Y2CoSn3 (space group Cm, No. 8)
functional: r²SCAN
absolute local spin moment on Co including SOC: 1.10 μ_B

TlNi2SbO6 (space group R3, No. 146)
functional: r2SCAN+U
absolute local spin moment on Ni including SOC: 1.68 μ_B

CeY2NpO8 (space group Pmmm, No. 47)
functional: r²SCAN
absolute local spin moment on Np including SOC: 1.00 μ_B
total spin moment (SOC included): 0.96 μB per formula unit

K3PuV2O8 (space group P-3m1, No. 164)
functional: r²SCAN
absolute local spin moment on Pu including SOC: 4.08 μ_B
total spin moment (SOC included): 4.85 μB per formula unit

Ba2FeSbSe5 (space group Pnma, No. 62)
functional: r2SCAN+rVV10
absolute local spin moment on Fe including SOC: 3.49 μ_B

Hf3Co2Cu (space group P4/mmm, No. 123)
functional: r²SCAN
absolute local spin moment on Hf including SOC: 0.21 μ_B
absolute local spin moment on Co including SOC: 1.47 μ_B
total spin moment (SOC included): 1.42 μB per formula unit

Bi2NiGaO6 (space group R3, No. 146)
functional: r2SCAN+U
absolute local spin moment on Ni including SOC: 1.69 μ_B

Pb2CrCl6 (space group P21/c)
functional: r2SCAN+U+rVV10
absolute local spin moment on Cr including SOC: 3.45 μ_B

Cs2PuBr2Cl4 (space group I4/mmm, No. 139)
functional: r2SCAN+rVV10
absolute local spin moment on Pu including SOC: 3.87 μ_B

PaNpO4 (space group R-3m)
functional: r²SCAN
absolute local spin moment on Np including SOC: 3.13 μ_B

MgTi3Ir4 (space group R-3m, No. 166)
functional: r²SCAN
absolute local spin moment on Ti including SOC: 0.14 μ_B
absolute local spin moment on Ir including SOC: 0.30 μ_B
total spin moment (SOC included): 1.64 μB per formula unit

NiPt3 (space group P4/mmm, No. 123)
functional: r²SCAN
absolute local spin moment on Ni including SOC: 1.06 μ_B
total spin moment (SOC included): 1.84 μB per formula unit